DFT results

## NiSi in Pmmn, orthorhombic, with lattice parameters ordered a < b
HSE06 hybrid DFT results
remark: not checked against measurements
product ρλ of resistivity and mean free path (constant mean free path, along a): 14.5 ×10⁻¹⁶ Ω m²
product ρλ of resistivity and mean free path (constant mean free path, along b): 15.8 ×10⁻¹⁶ Ω m²
product ρλ of resistivity and mean free path (constant mean free path, along c): 11.2 ×10⁻¹⁶ Ω m²
product ρλ of resistivity and mean free path (constant mean free path, averaged over directions): 13.5 ×10⁻¹⁶ Ω m²

## RuTaB in Pmma, orthorhombic, r2SCAN-relaxed structure, b < c < a
LAK results
product ρλ of resistivity and mean free path (constant mean free path, along a): 20.8 ×10⁻¹⁶ Ω m²
product ρλ of resistivity and mean free path (constant mean free path, along b): 6.51 ×10⁻¹⁶ Ω m²
product ρλ of resistivity and mean free path (constant mean free path, along c): 73.8 ×10⁻¹⁶ Ω m²
product ρλ of resistivity and mean free path (constant mean free path, from the conductivity's mean over directions): 13.9 ×10⁻¹⁶ Ω m²

## Nb6Zn7 in R-3m, r2SCAN structure
HSE06 hybrid DFT results
product ρλ of resistivity and mean free path (constant mean free path, along a): 42.1 ×10⁻¹⁶ Ω m²
product ρλ of resistivity and mean free path (constant mean free path, along c): 24.2 ×10⁻¹⁶ Ω m²
product ρλ of resistivity and mean free path (constant mean free path, from the conductivity's mean over directions): 33.8 ×10⁻¹⁶ Ω m²

## B19 WIr in Pmma
r2SCAN meta-GGA results
remark: not checked against measurements
product ρλ of resistivity and mean free path (constant mean free path, along a): 6.90 ×10⁻¹⁶ Ω m²
product ρλ of resistivity and mean free path (constant mean free path, along b): 6.90 ×10⁻¹⁶ Ω m²
product ρλ of resistivity and mean free path (constant mean free path, along c): 9.29 ×10⁻¹⁶ Ω m²
product ρλ of resistivity and mean free path (constant mean free path, averaged over directions): 7.55 ×10⁻¹⁶ Ω m²

## GaPtLi2 in F-43m, cubic
TASK results
remark: not checked against measurements
product ρλ of resistivity and mean free path (constant mean free path): 8.71 ×10⁻¹⁶ Ω m²

## Zr5Al3C in P63/mcm, r2SCAN structure
DFT (PBEsol) results
product ρλ of resistivity and mean free path (constant mean free path, along a): 36.4 ×10⁻¹⁶ Ω m²
product ρλ of resistivity and mean free path (constant mean free path, along c): 7.40 ×10⁻¹⁶ Ω m²
product ρλ of resistivity and mean free path (constant mean free path, from the conductivity's mean over directions): 15.8 ×10⁻¹⁶ Ω m²

## CaC2-type LaC2, structure optimized with r2SCAN
r2SCAN meta-GGA results
product ρλ of resistivity and mean free path (constant mean free path, along a): 14.9 ×10⁻¹⁶ Ω m²
product ρλ of resistivity and mean free path (constant mean free path, along c): 9.66 ×10⁻¹⁶ Ω m²
product ρλ of resistivity and mean free path (constant mean free path, from the conductivity's mean over directions): 12.6 ×10⁻¹⁶ Ω m²

## InHg10Ba3 in Immm, orthorhombic, r2SCAN-relaxed structure, a < b < c
LAK results
product ρλ of resistivity and mean free path (constant mean free path, along a): 23.5 ×10⁻¹⁶ Ω m²
product ρλ of resistivity and mean free path (constant mean free path, along b): 38.3 ×10⁻¹⁶ Ω m²
product ρλ of resistivity and mean free path (constant mean free path, along c): 28.6 ×10⁻¹⁶ Ω m²
product ρλ of resistivity and mean free path (constant mean free path, from the conductivity's mean over directions): 29.0 ×10⁻¹⁶ Ω m²

## YRu2Si2 in I4/mmm, r2SCAN structure
DFT (PBEsol) results
product ρλ of resistivity and mean free path (constant mean free path, along a): 16.0 ×10⁻¹⁶ Ω m²
product ρλ of resistivity and mean free path (constant mean free path, along c): 9.44 ×10⁻¹⁶ Ω m²
product ρλ of resistivity and mean free path (constant mean free path, from the conductivity's mean over directions): 13.0 ×10⁻¹⁶ Ω m²

## half-Heusler MgNiBi in F-43m, r2SCAN structure
LAK results
product ρλ of resistivity and mean free path (constant mean free path): 11.2 ×10⁻¹⁶ Ω m²

## m-TaS3, structure optimized with r2SCAN, axes chosen so that c > a > b
r2SCAN meta-GGA results
remark: without dispersion, so weakly bound layers or chains may lie too far apart
product ρλ of resistivity and mean free path (constant mean free path, from the conductivity's mean over directions): 66.8 ×10⁻¹⁶ Ω m²

## Lu5Si3C in P63/mcm, hexagonal, structure optimized with r2SCAN
r2SCAN+SOC results
product ρλ of resistivity and mean free path (constant mean free path, along a): 46.6 ×10⁻¹⁶ Ω m²
product ρλ of resistivity and mean free path (constant mean free path, along c): 15.0 ×10⁻¹⁶ Ω m²
product ρλ of resistivity and mean free path (constant mean free path, from the conductivity's mean over directions): 27.4 ×10⁻¹⁶ Ω m²

## AlNiLu in P-62m, hexagonal, structure optimized with r2SCAN
HSE06 hybrid DFT results
product ρλ of resistivity and mean free path (constant mean free path, along a): 17.5 ×10⁻¹⁶ Ω m²
product ρλ of resistivity and mean free path (constant mean free path, along c): 7.31 ×10⁻¹⁶ Ω m²
product ρλ of resistivity and mean free path (constant mean free path, from the conductivity's mean over directions): 12.0 ×10⁻¹⁶ Ω m²

## Ga5CoLu in P4/mmm, tetragonal, structure optimized with r2SCAN
LAK results
product ρλ of resistivity and mean free path (constant mean free path, along a): 14.1 ×10⁻¹⁶ Ω m²
product ρλ of resistivity and mean free path (constant mean free path, along c): 30.7 ×10⁻¹⁶ Ω m²
product ρλ of resistivity and mean free path (constant mean free path, from the conductivity's mean over directions): 17.2 ×10⁻¹⁶ Ω m²

## hexagonal Laves phase Os2Lu
r2SCAN+SOC results
remark: not checked against measurements
product ρλ of resistivity and mean free path (constant mean free path, along a): 19.2 ×10⁻¹⁶ Ω m²
product ρλ of resistivity and mean free path (constant mean free path, along c): 7.77 ×10⁻¹⁶ Ω m²
product ρλ of resistivity and mean free path (constant mean free path, averaged over directions): 12.9 ×10⁻¹⁶ Ω m²

## 9R Li in R-3m, rhombohedral
RPBE results
remark: not checked against measurements
product ρλ of resistivity and mean free path (constant mean free path, along a): 9.88 ×10⁻¹⁶ Ω m²
product ρλ of resistivity and mean free path (constant mean free path, along c): 9.72 ×10⁻¹⁶ Ω m²
product ρλ of resistivity and mean free path (constant mean free path, averaged over directions): 9.82 ×10⁻¹⁶ Ω m²